Simulation summary

| compound | space group | method | remark | formation energy [eV per atom] |
|---|---|---|---|---|
| FePt4Zn | P4/mmm | HSE06 | - | -0.5 |
| Sc2SSe2 | Immm | WC | - | -1.9 |
| Se2F | C2/m | LDA | - | -0.7 |
| CaRhC | P4_2/mmc | RPA@r2SCAN | - | 0.0 |
| Ag2InGaGeO6 | C2 | r2SCAN | - | -1.4 |
| Co4PdSi5 | P4/m | r2SCAN | doubtful: it includes the strain energy of another functional's geometry | -0.3 |
| GaNbF8 | Cmmm | LDA | doubtful: it includes the strain energy of another functional's geometry | -3.0 |
| TaIr3 | Pmmn | r2SCAN | - | -0.6 |